According to r2SCAN+rVV10, the reaction Si(acac)* + Hacac(g) → Si(acac)2* + H* (on O) at a top Si atom (originally bonded to 4 O) on a-SiO2 with 1.4 free OH/nm² (simulation cell with a 1.45 nm² cross-section parallel to the surface) (remark: not checked against measurements; a state may be metastable; another Si also takes a fifth neighbour, which the equation doesn't show; crowded by its periodic images; one patch of a glass that a learned potential made; the site is in a strained three-membered ring; the surface is metastable, as it has a lower form) has a reaction energy ΔE for taking up the ligand of -0.66 eV.
According to RPBE//r2SCAN+rVV10, the reaction Ga(hfac)* + F* + Hhfac(g) → Ga(hfac)2* + HF(g) at a top Ga atom (originally bonded to 3 N and 3 F) on GaN(0001) with 0.75 ML F (relative to top-layer Ga) (simulation cell with a 1.40 nm² cross-section parallel to the surface) (remark: not checked against measurements; a state may be metastable; crowded by its periodic images; the polar slab has an unscreened field) has a reaction energy ΔE for taking up the ligand of 2.58 eV.
At the RPBE//r2SCAN+rVV10 level, the reaction Zr(acac)2* + F* + Sn(acac)2(g) → Zr(acac)3* + SnF(acac)(g) at a top Zr atom (originally bonded to 6 F; already out on the surface, 6.4 Å from its lattice site) on fluorinated monoclinic ZrO2(-111), with 18.0 F per nm² (in a rebuilt form of the surface, 1.33 nm² cell) (remark: not checked against measurements; crowded by its periodic images; the surface has many rebuilt forms, and lower ones may exist; the surface is metastable, as it has a lower form) shows a reaction energy ΔE for taking up the ligand of 0.45 eV.
According to RPBE//r2SCAN+rVV10, the reaction Al* + F* + SiI4(g) → AlI* + SiFI3(g) at a top Al atom (originally bonded to 5 F) on (11-20) facet of α-AlF3 (simulation cell with a 1.39 nm² cross-section parallel to the surface) (remark: not checked against measurements) has a reaction energy ΔE for taking up the ligand of 0.09 eV.
According to RPBE//r2SCAN+rVV10, the reaction Zr(OH)3* + F* + H2O(g) → Zr(OH)4* + HF(g) at the added Zr atom (originally bonded to 6 F) on β-ZrF4(100) slab with one ZrF4 unit added (simulation cell with a 1.54 nm² cross-section parallel to the surface) (remark: not checked against measurements) has a reaction energy ΔE for taking up the ligand of 0.52 eV.